Computed values

At the DFT-r2SCAN level, hexagonal Al$_2$CuIr (space group P$\bar{6}$m2, no. 187) shows a resistivity at 300 K of 17.5 μΩ cm.